Simulation summary

We ran HSEsol on SrCaCo4N4 (I422) (remark: doubtful: the cell and its end members may not have kept one structure) and found that its excess enthalpy over a mechanical mixture of I4/mcm SrCo2N2 and I4/mcm CaCo2N2 is 5.929 meV atom⁻¹.